Simulation summary

formula; space group; case; theory; remark; result; experimental value
AuHS; Aem2; two-dimensional crystal, 1 layer; optB88-vdW; -; electron affinity (EA) 2.69 eV; -
Y4Pd3Cu; Pmm2; neutral Y vacancy (next to 2 Cu and 5 Pd), 32-atom cell; HSE12s; -; density of states N(E) averaged over approximately EF ± 0.4 eV 0.592 states/eV per atom; -
HgCdMg₂Se₄; P3m1; (112̄0)-oriented surface, 4.3 Å film; HSE; -; theoretical Eg^dir 3.101 eV; -
CoNb₂; I4/mcm; (101)-oriented surface, 3.8 Å film; HISS+SOC; -; density of states N(E) averaged over approximately EF ± 0.2 eV 0.786 states/eV per atom; -
Hf₂N₂Se; Immm; (100)-oriented surface, 3.6 Å film; HSE; -; theoretical Eg^dir 2.326 eV; -
RhRuNbSc; F4̄3m; neutral scandium-on-rhodium antisite defect, 32-atom cell; vdW-DF2; -; density of states N(E) averaged over approximately EF ± 0.4 eV 0.876 states/eV per atom; -
CdI₂; P3̄m1; substitutional tellurium impurity at the iodine site (site 2 of 5), 1 in 30; r²SCAN+D3(BJ); -; energy of substitution 2.07 eV; -
Y3Au2Ga; P4/mmm; (110) surface, 10.0 Å film; HSE; -; density of states N(E) averaged over approximately EF ± 0.2 eV 0.489 states/eV per atom; -
In₆Pd₄Sr; I4̄2m; (001)-oriented surface, 10.0 Å film; r²SCAN; -; "mean distance to the closest neighbouring atom 2.708 Å; z_max − z_min of the slab's atomic positions 9.140 Å; smallest interatomic separation 2.615 Å"; -
ZnLiPO₄; I4̄; -; HSE; -; theoretical band gap 6.18 eV; -
ZrHf₃Se₆Te₂; P2/m; neutral hafnium-on-tellurium antisite defect, 24-atom cell, from the pure elements; HSE06+D3(BJ); doubtful: it includes the strain energy of another functional's geometry; energy of formation 3.79 eV; -
MgO; Fm3̄m; -; mBEEF; -; theoretical band gap 5.86 eV; band gap = 7.8 eV (direct)
Tl₂O₂ClBr; Pmm2; -; rVV10; -; theoretical band gap 0.39 eV; -
Ta4MoC4; I4/m; -; r²SCAN; -; theoretical band gap 0.00 eV; -
Bi₂AgIrO₈; P2/m; substitutional selenium impurity at the bismuth site, 1 in 4; optB88-vdW; -; density of states N(E) averaged over approximately EF ± 0.4 eV 0.485 states/eV per atom; -
Mo₄Nb; Fmmm; -; r²SCAN+SOC; -; density of states N(E) averaged over approximately EF ± 0.2 eV 0.520 states/eV per atom; -
SnGaAu₂La; P4/nmm; (100)-oriented surface, 6.8 Å film; LDA; doubtful: it includes the strain energy of another functional's geometry; surface energy 1.18 J m-2; -
CaKAs; P4/nmm; (100)-oriented surface, 10.1 Å film; HSE; -; theoretical Eg^dir 1.661 eV; -
Na2ScAgF6; R3; O substituting for F (4-fold site), 1 in 24; r²SCANh; doubtful; theoretical widest band gap in the vicinity of the Fermi level 2.759 eV; -
Zn₂GeSiN₄; I4̄2m; -; B1WC; -; "theoretical widest band gap in the vicinity of the Fermi level 3.118 eV; theoretical energy gap between occupied and unoccupied states 3.118 eV"; -
TiNa₂O₃; -; (001)-oriented slab, about 8 Å thick, with K for the outermost Na; MGGAC; -; VBM depth below vacuum 4.43 eV; -
FeLiCs₂Cl₆; -; (110)-oriented slab, about 14 Å thick; HSE; not the ground state; VBM depth below vacuum 7.64 eV; -
CoFe₄; Fmmm; (010)-oriented surface, 7.9 Å film; optB88-vdW; -; work function φ 4.73 eV; -
Sn₂NbS₄Se₂; C2/m; -; HISS; -; theoretical band gap 0.00 eV; -
Au₆SrSi; R3̄m; (101̄0)-oriented surface, 7.7 Å film; r²SCAN; -; "mean distance to the closest neighbouring atom 2.568 Å; z_max − z_min of the slab's atomic positions 6.363 Å; smallest interatomic separation 2.383 Å"; -
Mg5Si3; I4/mcm; Pb substituting for Si (5-fold site), 16.7% Pb; r²SCAN; -; density of states N(E) averaged over approximately EF ± 0.4 eV 0.332 states/eV per atom; -
AuPtCa₂; P2₁/m; (010)-oriented surface, 8.8 Å film; HSE; doubtful: it includes the strain energy of another functional's geometry; surface energy 0.82 J m-2; -
Ca2MnSe3; Cmcm; Cu substituting for Mn, 1 in 6; r²SCAN; -; "total spin moment per cell 24 μ_B; maximum site-projected spin moment 4.258 μ_B"; -
Al5As3Se3; Pm; neutral As vacancy (site 2 of 2), 33-atom cell; GGA-PBEsol; -; "total spin moment per cell 1 μ_B; maximum site-projected spin moment 0.065 μ_B"; -
Ni₅Ti₃; P4/mmm; -; r²SCAN; -; density of states N(E) averaged over approximately EF ± 0.2 eV 0.585 states/eV per atom; -
NiPdGe; P4/nmm; substitutional indium impurity at the palladium site, 12.5% In; HSE; -; density of states N(E) averaged over approximately EF ± 0.4 eV 0.294 states/eV per atom; -
Co3Cu4; I4mm; (100) surface, 6.2 Å film; r²SCAN+rVV10; -; work function φ 4.50 eV; -